Task: estimate the DFT (r2SCAN) result for AlAu2Zr3 (space group Fd-3m, cubic).
Answer: Fermi velocity (RMS average) 1.96 10⁵ m/s

Q: What does strained cells' stresses (r2SCAN) give for CdAg2GeTe4 (space group I-4, tetragonal)?
A: The longitudinal modulus used as AMSET input is 62 GPa.

Task: estimate the HSE06, on the structure from r2SCAN+rVV10, of the electrons alone, at long wavelengths result for ZnCaF4 (space group I41/a, tetragonal).
Answer: HSE06 refractive index 1.481 and HSE06 birefringence 0.007
As measured, ZnCaF4 (I41/a) has a refractive index of 1.465 (at 589 nm, in the basal plane).

Q: What does the bands' velocities (r2SCAN, with PBEsol's spin-orbit correction) give for Au2Nb3 (space group I4/mmm, tetragonal)?
A: The plasma frequency (r2SCAN, with any SOC correction) is 4.14 eV.

Task: estimate the DFT (r2SCAN) result for CoHf2N2 (space group I4/mmm).
Answer: volume per atom 12 Å3/atom

Task: estimate the DFT (r2SCAN) result for V3N2 (space group R-3c, rhombohedral).
Answer: formation enthalpy -1.2 eV per atom

Task: estimate the DFT (r2SCAN) result for orthorhombic Sr2Ge (space group Pnma, orthorhombic).
Answer: bulk modulus 30 GPa

Q: What does DFT (r2SCAN) give for Ti5Si2N3 (space group R-3m)?
A: The magnetic moment per atom is 0.0 μ_B/atom.

Q: What does DFT (r2SCAN) give for LiPt (space group P-6m2)?
A: The formation enthalpy is -0.6 eV per atom.

Q: What does DFT (PBEsol) give for Ru3Ge7 (space group Im-3m, cubic)?
A: The formation enthalpy is -0.3 eV per atom.

Q: What does hybrid DFT (HSE06) give for Mn3Tl2S6 (space group C2/m, monoclinic)?
A: The computed band gap is 0.0 eV.

Q: What does DFT (r2SCAN) give for Nb4MgO10 (space group P1, triclinic)?
A: The theoretical density is 5.21 g cm⁻³, the signed distance to the hull of all other phases (positive above) is 73 meV per atom and the E_coh is 6.54 eV per atom.

Task: estimate the phonons alone in PBEsol, at 300 K result for ZrB (space group R-3m, rhombohedral).
Answer: electron mean free path at 300 K 11.6 nm

Task: estimate the DFT (PBEsol) result for α-IrV (space group Cmmm, orthorhombic).
Answer: formation enthalpy -0.5 eV per atom

Q: What does hybrid DFT (HSE06) give for Ba2TiS4 (space group Pnma)?
A: The computed direct band gap is 2.95 eV.

Q: What does r2SCAN+rVV10 give for a (10-2)-oriented Ta3YO9 surface (space group P21/m, monoclinic)?
A: The E_vac − E_VBM is 7.2 eV.

Q: What does DFT (r2SCAN) give for a (01-18)-oriented Al2SrAs2O7 surface (space group R-3c, rhombohedral)?
A: The surface energy γ is 1.0 J/m².

Q: What does hybrid DFT (HSE06) give for CaZr(AsO4)2 (space group I-4m2)?
A: The computed band gap is 5.8 eV.

Task: estimate the r2SCAN, averaged at 300 K, over all directions result for sillenite-type TiBi12O20.
Answer: mean hole effective mass m_h* 1.37 m0

Q: What does DFT (r2SCAN) give for GaNi2S3 (space group Cc, monoclinic)?
A: The bulk modulus is 76 GPa.

Task: estimate the DFT (r2SCAN) result for VLaN3 (space group C2/m, monoclinic).
Answer: theoretical density 5.76 g cm⁻³, signed distance to the hull of all other phases (positive above) 144 meV per atom and E_coh 5.76 eV per atom

Q: What does DFT (r2SCAN) give for glaserite-type V2ScK3O8?
A: The frequency shift per unit pressure of the highest Gamma-point phonon is 5.46 cm⁻¹ per GPa, the −∂ln ω/∂ln V of the highest-frequency phonon at Γ is 0.31, the Raman pressure coefficient ∂ω/∂p (highest-frequency Raman line) is 5.46 cm⁻¹ per GPa, the minimum Grüneisen parameter of zone-center modes above 50 cm⁻¹ is -0.03, the bulk modulus B under hydrostatic conditions is 55 GPa and the maximum phonon frequency ω_max at the Gamma point (no NAC) is 969 cm^-1.

Task: estimate the Boltzmann equation in the hybrid HSE06 result for Sr4SeS3 (space group C2/m, monoclinic).
Answer: fractional contribution of the wave-like channel to κ_ph at T = 300 K (BTE, HSE06 force constants) 2.82 %, lattice thermal conductivity anisotropy ratio κ_max/κ_min at 300 K (BTE, HSE06) 1.24, smallest principal value of the HSE06 BTE lattice thermal conductivity tensor at 300 K 5.11 W/m-K, mean relative phonon linewidth at 300 K (BTE, HSE06) 1.35 %, average lattice thermal conductivity at 300 K from the Boltzmann transport equation (HSE06) 5.77 W/m-K and average lattice thermal conductivity at 300 K for a grain size of 20 nm (HSE06) 2.18 W/m-K

Q: What does r2SCAN+U give for V2CrCsO7 (space group P2/c, monoclinic)?
A: The volume per atom is 13 Å3/atom.